Simulation summary

r²SCAN+rVV10 gives amorphous Zr0.77Al0.23O1.394N0.327 (remark: a learned potential made the glass) a mass density (ρ) of 5.176 g/cc, an E of 155 GPa, an average coordination number of the cations of 5.94, an average nearest-neighbor bond length of 2.095 Å and a formation energy of -3.15 eV atom⁻¹. r²SCAN+rVV10 gives amorphous Si0.47La0.28Al0.25O0.96N0.517 (remark: a learned potential made the glass) a mass density (ρ) of 4.117 g/cc, an E of 117 GPa, an average coordination number of the cations of 4.86, an average nearest-neighbor bond length of 2.068 Å and a formation energy of -2.57 eV atom⁻¹. r²SCAN+rVV10 gives amorphous Ge37Te24Se39 (remark: a learned potential made the glass) a mass density (ρ) of 4.762 g/cc, an E of 19.6 GPa, a CN_avg of 2.73, an average nearest-neighbor bond length of 2.495 Å and a formation energy of -0.0962 eV atom⁻¹. a learned potential gives amorphous As41S59 a mass density (ρ) of 3.002 g/cc, a number density (ρ_N) of 36.43 atoms/nm³ and a ⟨CN⟩ of 2.414. r²SCAN+rVV10 predicts that amorphous (SnO2)0.45(Al2O3)0.194(In2O3)0.186(Ga2O3)0.171 (remark: a learned potential made the glass) has a mass density (ρ) of 5.771 g/cc, an E of 138 GPa, an average coordination number of the cations of 5.34, an average nearest-neighbor bond length of 2.007 Å and a formation energy of -2.16 eV atom⁻¹. r²SCAN+rVV10 predicts that amorphous (HfO2)0.612(Sc2O3)0.137(Y2O3)0.112(ZrO2)0.137 (remark: a learned potential made the glass) has a mass density (ρ) of 7.199 g/cc, an E of 141 GPa, an average coordination number of the cations of 6.36, an average nearest-neighbor bond length of 2.150 Å and a formation energy of -3.78 eV atom⁻¹. r²SCAN+rVV10 gives amorphous (SnO2)0.78(In2O3)0.189(Ga2O3)0.03 (remark: a learned potential made the glass) a mass density (ρ) of 6.602 g/cc, an E of 121 GPa, an average coordination number of the cations of 5.75, an average nearest-neighbor bond length of 2.088 Å and a formation energy of -1.77 eV atom⁻¹. r²SCAN gives amorphous Ni59Nb17P6N18 (remark: a learned potential made the glass) a mass density (ρ) of 8.065 g/cc, a CN_avg of 10.4, an average nearest-neighbor bond length of 2.479 Å and a formation energy of -0.307 eV atom⁻¹.